1. Zr8Rh3Cu [P4/mmm]: r²SCAN resistivity times mean free path along worst axis 38.4 ×10⁻¹⁶ Ω m²
2. Ba5Ga2As [I4/mcm]: r²SCAN resistivity times mean free path along worst axis 170 ×10⁻¹⁶ Ω m², spin polarisation of current 6 %
3. NiCrTe4 [P2/m]: r²SCAN+rVV10 resistivity times mean free path along worst axis 48.7 ×10⁻¹⁶ Ω m²
4. MnFeN2 [I-42d]: r²SCAN resistivity times mean free path along worst axis 30.4 ×10⁻¹⁶ Ω m², spin polarisation of current -100 %
5. MgFeRuP2 [I-4m2]: r²SCAN resistivity times mean free path along worst axis 24.6 ×10⁻¹⁶ Ω m²
6. La4SnBi2Se [P2/m]: r²SCAN+rVV10 resistivity times mean free path along worst axis 129 ×10⁻¹⁶ Ω m²
7. HfAgGa2 [P4/mmm]: r²SCAN resistivity times mean free path along worst axis 17.6 ×10⁻¹⁶ Ω m²
8. YPdSi2 [Cmcm]: r²SCAN resistivity times mean free path along worst axis 24.2 ×10⁻¹⁶ Ω m²
9. FeIr5 [P-62m]: r²SCAN resistivity times mean free path along worst axis 14.2 ×10⁻¹⁶ Ω m²
10. Ba2RuAgN [P4/mmm]: r²SCAN+rVV10 resistivity times mean free path along worst axis 42.1 ×10⁻¹⁶ Ω m²
11. LaCuAu11 [C2/m]: r²SCAN resistivity times mean free path along worst axis 22.8 ×10⁻¹⁶ Ω m²
12. CaNi2In2 [C2/m]: r²SCAN resistivity times mean free path along worst axis 26.6 ×10⁻¹⁶ Ω m²
13. Y6NS5 [C2/m]: r²SCAN resistivity times mean free path along worst axis 23.4 ×10⁻¹⁶ Ω m²
14. Y3Pt2 [P4/mbm]: r²SCAN resistivity times mean free path along worst axis 42.8 ×10⁻¹⁶ Ω m²
15. Sr2Pt3AgIn4 [P-4m2]: r²SCAN resistivity times mean free path along worst axis 27.5 ×10⁻¹⁶ Ω m²
16. MoRhPd2 [P4mm]: r²SCAN resistivity times mean free path along worst axis 12.9 ×10⁻¹⁶ Ω m²
17. Ca2Pt4CuSi3 [P-4m2]: r²SCAN resistivity times mean free path along worst axis 23.2 ×10⁻¹⁶ Ω m²
18. BaAu8Zn4 [I4/mmm]: r²SCAN resistivity times mean free path along worst axis 18.7 ×10⁻¹⁶ Ω m²
19. YbHgSn [P63mc]: r²SCAN resistivity times mean free path along worst axis 93.3 ×10⁻¹⁶ Ω m²
20. Rh4CuGa3 [Pmmm]: r²SCAN resistivity times mean free path along worst axis 16.9 ×10⁻¹⁶ Ω m²
21. Sr2PdCmO6 [P21/c]: r²SCAN resistivity times mean free path along worst axis 43.8 ×10⁻¹⁶ Ω m², spin polarisation of current 100 %
22. BaNiCuZn [R3m]: r²SCAN resistivity times mean free path along worst axis 37.1 ×10⁻¹⁶ Ω m²
23. FeRuIr [Imm2]: r²SCAN resistivity times mean free path along worst axis 15.0 ×10⁻¹⁶ Ω m²
24. Hf6CrBi2 [P-62m]: r²SCAN resistivity times mean free path along worst axis 63.3 ×10⁻¹⁶ Ω m², spin polarisation of current 45 %